Sr2MgPt4Ga3 (P-4m2), neutral Pt-on-Ga antisite (8-fold site), 40-atom cell, from the pure elements by vdW-DF-cx (remark: doubtful: it includes the strain energy of another functional's geometry) → formation energy E_f 0.47 eV
LaFeCoB2 (I-4m2), neutral Fe vacancy, 25-atom cell, from the pure elements by PET-OMat-S (machine-learned potential) → formation energy E_f 2.82 eV
Ca₅Ge₃H (I4/mcm), neutral H interstitial (Hᵢ), 36-atom cell, from the pure elements by SOGGA11 (remark: doubtful: it includes the strain energy of another functional's geometry) → formation energy E_f 0.18 eV
Al₅CuIrNi₃ (P4mm), neutral antisite Al on the Ni sublattice (AlNi) (next to 8 Al), 40-atom cell, from the pure elements by MACE-MPA-0 (machine-learned potential) → formation energy E_f 1.87 eV
Cs₂F₆NaTl (Fm3̄m), neutral Na interstitial (Naᵢ), 40-atom cell, from the pure elements by PBEsol+D3(BJ) (remark: doubtful: it includes the strain energy of another functional's geometry) → formation energy E_f -0.64 eV
LaRhSn₅ (P4/mmm), neutral Sn vacancy (VSn) (12-fold site), 28-atom cell, from the pure elements by optB88-vdW (remark: doubtful: it includes the strain energy of another functional's geometry) → formation energy E_f -0.19 eV
CdCsF₅K₂ (Immm), neutral K interstitial (Kᵢ), 36-atom cell, from the pure elements by r²SCAN+rVV10 (remark: doubtful: it includes the strain energy of another functional's geometry) → formation energy E_f 0.98 eV
beryllium oxide (P6₃/m), neutral H interstitial defect (Hᵢ), 36-atom cell, Be-rich by mBEEF → formation energy E_f 2.73 eV
HfMgO₆V₂ (R3), neutral vanadium vacancy (Vac_V) (site 1 of 2), 40-atom cell, from the pure elements by r2SCAN → formation energy E_f 2.97 eV
GeHf₂O₈Sn (Pmmm), neutral O vacancy (VO) (site 1 of 6), 24-atom cell, from the pure elements by r2SCAN → formation energy E_f 4.54 eV
Ni₂O₇Y₂ (Fd3̄m), neutral O vacancy (VO) (next to 4 Y), 44-atom cell, from the pure elements by optPBE-vdW (remark: doubtful: it includes the strain energy of another functional's geometry) → formation energy E_f 4.89 eV
C₂Hf₃Sn₂Zr (P3m1), neutral C vacancy (VC) (next to 3 Hf and 3 Zr), 32-atom cell, from the pure elements by r2SCAN → formation energy E_f 3.39 eV
As₄Ga₆InSb₃ (P1), neutral antisite Sb on the As sublattice (SbAs) (site 1 of 4), 28-atom cell, from the pure elements by mBEEF (remark: doubtful: it includes the strain energy of another functional's geometry) → formation energy E_f 0.47 eV
AsTe₃Y₄ (Cmmm), neutral N interstitial defect (Nᵢ), 32-atom cell, from the pure elements by optB88-vdW (remark: doubtful: it includes the strain energy of another functional's geometry) → formation energy E_f -1.46 eV
Al₃CoRh₂ (P4/mmm), neutral Co vacancy (VCo), 24-atom cell, from the pure elements by LDA (remark: doubtful) → formation energy E_f 1.44 eV
Se₃Te₄Y₈Zn (R3̄m), neutral Te interstitial (Teᵢ), 32-atom cell, from the pure elements by r2SCAN (remark: doubtful) → formation energy E_f 1.19 eV
Ca₂Ga₇Ge (P4̄m2), neutral Ga vacancy (VGa) (site 3 of 5), 30-atom cell, from the pure elements by PBEsol → formation energy E_f 0.47 eV
MoS₂Se₂Ta (P3m1), neutral antisite Mo on the Se sublattice (MoSe) (site 1 of 4), 36-atom cell, from the pure elements by r2SCAN (remark: doubtful: it includes the strain energy of another functional's geometry) → formation energy E_f 4.63 eV
AsMoP (C2/m), neutral antisite Mo on the As sublattice (MoAs), 36-atom cell, from the pure elements by MACE-MPA-0 (machine-learned potential) → formation energy E_f 1.55 eV
cadmium sulfide (R3m), neutral O interstitial defect (Oᵢ), 40-atom cell, S-rich by MACE-MPA-0 (machine-learned potential) → formation energy E_f -0.07 eV
Ag₄Sn₃Sr₂Zn (P4̄m2), neutral Ag vacancy (VAg) (site 2 of 3), 30-atom cell, from the pure elements by HSE06 (remark: doubtful: it includes the strain energy of another functional's geometry) → formation energy E_f 0.76 eV
CaIn6Ga (P4/mmm), neutral B interstitial, 32-atom cell, from the pure elements by PET-OMat-S (machine-learned potential) → formation energy E_f 1.71 eV
B₂GeMnO₆ (R3̄), neutral Mn vacancy (VMn), 40-atom cell, from the pure elements by LDA (remark: doubtful: it includes the strain energy of another functional's geometry) → formation energy E_f 3.23 eV
VW3N4 (Pmm2), neutral C interstitial, 32-atom cell, from the pure elements by HSE06 (remark: doubtful: it includes the strain energy of another functional's geometry) → formation energy E_f 3.21 eV